[detailed balance with unit sticking on optB88-vdW//rev-vdW-DF2] SiCl3N(CH3)2 adsorbed on Si-terminated Mo5Si3(110) (remark: the same calculation in rev-vdW-DF2 missed its lab check on binding energies): log10 k_des (s⁻¹) at 200 °C = 10.4, log10 k_des (s⁻¹) at 300 °C = 11.6, log10 k_des (s⁻¹) at 400 °C = 12.4
[detailed balance with unit sticking on rev-vdW-DF2] NO on Co/Si-terminated CoSi(100) (remark: this method missed its lab check on binding energies): log10 k_des (s⁻¹) at 200 °C = -10.1, log10 k_des (s⁻¹) at 300 °C = -5.6, log10 k_des (s⁻¹) at 400 °C = -2.5
[detailed balance with unit sticking on r²SCAN+rVV10//rev-vdW-DF2] MoOI adsorbed on Si-terminated tetragonal MoSi2(112) (remark: the same calculation in rev-vdW-DF2 missed its lab check on binding energies): log10 k_des (s⁻¹) at 200 °C = -43.6, log10 k_des (s⁻¹) at 300 °C = -32.7, log10 k_des (s⁻¹) at 400 °C = -25.1
[detailed balance with unit sticking on r²SCAN+rVV10//rev-vdW-DF2] MoF6 adsorbed on Mo(111) (remark: the same calculation in rev-vdW-DF2 missed its lab check on binding energies): log10 k_des (s⁻¹) at 200 °C = -28.7, log10 k_des (s⁻¹) at 300 °C = -21.3, log10 k_des (s⁻¹) at 400 °C = -16.1
[detailed balance with unit sticking on optB88-vdW//rev-vdW-DF2] Si3H8 adsorbed on the Si-terminated HfSi(210) surface (b < c < a) (remark: the same calculation in rev-vdW-DF2 missed its lab check on binding energies; an adsorbate has partly split): log10 k_des (s⁻¹) at 200 °C = -4.4, log10 k_des (s⁻¹) at 300 °C = -0.2, log10 k_des (s⁻¹) at 400 °C = 2.7
[detailed balance with unit sticking on r²SCAN+rVV10//rev-vdW-DF2] adsorbed SiH3Cl on Ni–Si-terminated NiSi(010) (lattice constants ordered b < a < c) (remark: the same calculation in rev-vdW-DF2 missed its lab check on binding energies; some starts fell apart, so it may be short-lived): log10 k_des (s⁻¹) at 200 °C = 4.7, log10 k_des (s⁻¹) at 300 °C = 6.8, log10 k_des (s⁻¹) at 400 °C = 8.2
[detailed balance with unit sticking on rev-vdW-DF2] Ru(CO)4_ads on ruthenium (0001) (remark: this method missed its lab check on binding energies; some starts fell apart, so it may be short-lived): log10 k_des (s⁻¹) at 200 °C = -25.0, log10 k_des (s⁻¹) at 300 °C = -17.3, log10 k_des (s⁻¹) at 400 °C = -11.9
[detailed balance with unit sticking on rev-vdW-DF2] RhCl(PF3)2_ads on rhodium (111) (remark: this method missed its lab check on binding energies): log10 k_des (s⁻¹) at 200 °C = -16.4, log10 k_des (s⁻¹) at 300 °C = -10.4, log10 k_des (s⁻¹) at 400 °C = -6.2
[detailed balance with unit sticking on rev-vdW-DF2] SiH3OC(CH3)(CHC(CH3)(O)) on Cu(111) (remark: this method missed its lab check on binding energies; a lower, chelated state may have been missed; some starts fell apart, so it may be short-lived): log10 k_des (s⁻¹) at 200 °C = 9.9, log10 k_des (s⁻¹) at 300 °C = 11.1, log10 k_des (s⁻¹) at 400 °C = 12.0
[detailed balance with unit sticking on RPBE//rev-vdW-DF2] H2O on Al-terminated Al3Ta(110) (remark: the same calculation in rev-vdW-DF2 missed its lab check on binding energies): log10 k_des (s⁻¹) at 200 °C = 13.0, log10 k_des (s⁻¹) at 300 °C = 13.3, log10 k_des (s⁻¹) at 400 °C = 13.5
[detailed balance with unit sticking on RPBE//rev-vdW-DF2] atomic Cl adsorbed on Si-terminated IrSi(011) (axes b < a < c) (remark: the same calculation in rev-vdW-DF2 missed its lab check on binding energies): log10 k_des (s⁻¹) at 200 °C = -20.5, log10 k_des (s⁻¹) at 300 °C = -14.5, log10 k_des (s⁻¹) at 400 °C = -10.2
[detailed balance with unit sticking on r²SCAN+rVV10//rev-vdW-DF2] Ru(acac)3 adsorbed on Ru/Si-terminated CsCl-type RuSi(110), acac: acetylacetonate (remark: the same calculation in rev-vdW-DF2 missed its lab check on binding energies): log10 k_des (s⁻¹) at 200 °C = 8.4, log10 k_des (s⁻¹) at 300 °C = 11.0, log10 k_des (s⁻¹) at 400 °C = 12.8
[detailed balance with unit sticking on optB88-vdW//rev-vdW-DF2] N2_ads on tungsten (110) (remark: the same calculation in rev-vdW-DF2 missed its lab check on binding energies): log10 k_des (s⁻¹) at 200 °C = 0.0, log10 k_des (s⁻¹) at 300 °C = 2.8, log10 k_des (s⁻¹) at 400 °C = 4.8
[detailed balance with unit sticking on rev-vdW-DF2] SiH3CH3 adsorbed at the (011) face of PtSi with Si termination (axis convention b < a < c) (remark: this method missed its lab check on binding energies): log10 k_des (s⁻¹) at 200 °C = 12.0, log10 k_des (s⁻¹) at 300 °C = 12.4, log10 k_des (s⁻¹) at 400 °C = 12.6
[detailed balance with unit sticking on r²SCAN+rVV10//rev-vdW-DF2] SiBr3Cl adsorbed on Si-terminated C54-TiSi2(111) (remark: the same calculation in rev-vdW-DF2 missed its lab check on binding energies): log10 k_des (s⁻¹) at 200 °C = 12.5, log10 k_des (s⁻¹) at 300 °C = 13.2, log10 k_des (s⁻¹) at 400 °C = 13.7
[detailed balance with unit sticking on rev-vdW-DF2] AlH2(acac) adsorbed on Al-terminated RuAl(100), acac: acetylacetonate (remark: this method missed its lab check on binding energies): log10 k_des (s⁻¹) at 200 °C = -10.4, log10 k_des (s⁻¹) at 300 °C = -5.0, log10 k_des (s⁻¹) at 400 °C = -1.2
[detailed balance with unit sticking on optB88-vdW//rev-vdW-DF2] SiH3I adsorbed on Si-terminated ZrSi2(021) (axes c < a < b) (remark: the same calculation in rev-vdW-DF2 missed its lab check on binding energies): log10 k_des (s⁻¹) at 200 °C = 10.6, log10 k_des (s⁻¹) at 300 °C = 11.5, log10 k_des (s⁻¹) at 400 °C = 12.1
[detailed balance with unit sticking on r²SCAN+rVV10//rev-vdW-DF2] C2H4 adsorbed on the Si-terminated TiSi(210) surface (b < c < a) (remark: the same calculation in rev-vdW-DF2 missed its lab check on binding energies): log10 k_des (s⁻¹) at 200 °C = 7.8, log10 k_des (s⁻¹) at 300 °C = 9.3, log10 k_des (s⁻¹) at 400 °C = 10.4
[detailed balance with unit sticking on optB88-vdW//rev-vdW-DF2] Al(CH3)Cl2 on Al/Co-terminated CoAl(110) (remark: the same calculation in rev-vdW-DF2 missed its lab check on binding energies; some starts fell apart, so it may be short-lived): log10 k_des (s⁻¹) at 200 °C = -1.2, log10 k_des (s⁻¹) at 300 °C = 1.9, log10 k_des (s⁻¹) at 400 °C = 4.1
[detailed balance with unit sticking on rev-vdW-DF2] Al(C2H5)Br2 adsorbed on Al-terminated Al3Ti(110) (remark: this method missed its lab check on binding energies; some starts fell apart, so it may be short-lived): log10 k_des (s⁻¹) at 200 °C = -2.1, log10 k_des (s⁻¹) at 300 °C = 1.3, log10 k_des (s⁻¹) at 400 °C = 3.7
[detailed balance with unit sticking on optB88-vdW//rev-vdW-DF2] HN(CH3)2 adsorbed on Al-terminated γ-TiAl(110) (remark: the same calculation in rev-vdW-DF2 missed its lab check on binding energies): log10 k_des (s⁻¹) at 200 °C = 5.2, log10 k_des (s⁻¹) at 300 °C = 7.1, log10 k_des (s⁻¹) at 400 °C = 8.5
[detailed balance with unit sticking on rev-vdW-DF2] CH3CH2CH2CH3 on Si-terminated NbSi2(10-12) (remark: this method missed its lab check on binding energies): log10 k_des (s⁻¹) at 200 °C = 11.6, log10 k_des (s⁻¹) at 300 °C = 12.2, log10 k_des (s⁻¹) at 400 °C = 12.5
[detailed balance with unit sticking on optB88-vdW//rev-vdW-DF2] cyclo[CH2CH2CH2CHCH](ads) on RhAl(110), Al/Rh-terminated (remark: the same calculation in rev-vdW-DF2 missed its lab check on binding energies): log10 k_des (s⁻¹) at 200 °C = 6.0, log10 k_des (s⁻¹) at 300 °C = 8.0, log10 k_des (s⁻¹) at 400 °C = 9.4
[detailed balance with unit sticking on RPBE//rev-vdW-DF2] CH2CHCCH on Al/Ir-terminated IrAl(110) (remark: the same calculation in rev-vdW-DF2 missed its lab check on binding energies): log10 k_des (s⁻¹) at 200 °C = 1.1, log10 k_des (s⁻¹) at 300 °C = 4.3, log10 k_des (s⁻¹) at 400 °C = 6.5
[detailed balance with unit sticking on optB88-vdW//rev-vdW-DF2] HN(CH3)2 adsorbed on Co/Si-terminated CoSi2(110) (remark: the same calculation in rev-vdW-DF2 missed its lab check on binding energies): log10 k_des (s⁻¹) at 200 °C = 4.5, log10 k_des (s⁻¹) at 300 °C = 6.6, log10 k_des (s⁻¹) at 400 °C = 8.1
[detailed balance with unit sticking on optB88-vdW//rev-vdW-DF2] SiH3OCH(CH2N(CH3)2)(CH3) adsorbed on Si-terminated NiSi2(111) (remark: the same calculation in rev-vdW-DF2 missed its lab check on binding energies; some starts fell apart, so it may be short-lived): log10 k_des (s⁻¹) at 200 °C = 8.1, log10 k_des (s⁻¹) at 300 °C = 9.8, log10 k_des (s⁻¹) at 400 °C = 11.0
[detailed balance with unit sticking on r²SCAN+rVV10//rev-vdW-DF2] C2H6 adsorbed on the N termination of epsilon-TaN(10-11) (remark: the same calculation in rev-vdW-DF2 missed its lab check on binding energies): log10 k_des (s⁻¹) at 200 °C = 8.4, log10 k_des (s⁻¹) at 300 °C = 9.6, log10 k_des (s⁻¹) at 400 °C = 10.3
[detailed balance with unit sticking on rev-vdW-DF2] Sc(N(CH3)2)3 adsorbed on Sc/Si-terminated ScSi(010) (axes c < a < b) (remark: this method missed its lab check on binding energies; the program warned about an electronic state): log10 k_des (s⁻¹) at 200 °C = -20.5, log10 k_des (s⁻¹) at 300 °C = -13.5, log10 k_des (s⁻¹) at 400 °C = -8.7
[detailed balance with unit sticking on optB88-vdW//rev-vdW-DF2] AlH3_ads on iridium (111) (remark: the same calculation in rev-vdW-DF2 missed its lab check on binding energies; a bond is so stretched that an adsorbate may be little more than its pieces): log10 k_des (s⁻¹) at 200 °C = -26.0, log10 k_des (s⁻¹) at 300 °C = -18.7, log10 k_des (s⁻¹) at 400 °C = -13.5
[detailed balance with unit sticking on rev-vdW-DF2] C2H2 adsorbed on Pt(111) (remark: this method missed its lab check on binding energies): log10 k_des (s⁻¹) at 200 °C = -10.9, log10 k_des (s⁻¹) at 300 °C = -6.0, log10 k_des (s⁻¹) at 400 °C = -2.6
[detailed balance with unit sticking on rev-vdW-DF2] CpH adsorbed on Ni-terminated δ-Ni2Si(100) (axes b < a < c) (remark: this method missed its lab check on binding energies): log10 k_des (s⁻¹) at 200 °C = -4.3, log10 k_des (s⁻¹) at 300 °C = -0.4, log10 k_des (s⁻¹) at 400 °C = 2.2
[detailed balance with unit sticking on optB88-vdW//rev-vdW-DF2] SiH3OC(CH3)(CHC(CH3)(O)) adsorbed on Si-terminated MnP-type RhSi(011) (axes b < a < c) (remark: the same calculation in rev-vdW-DF2 missed its lab check on binding energies; a lower, chelated state may have been missed): log10 k_des (s⁻¹) at 200 °C = -2.6, log10 k_des (s⁻¹) at 300 °C = 1.2, log10 k_des (s⁻¹) at 400 °C = 3.9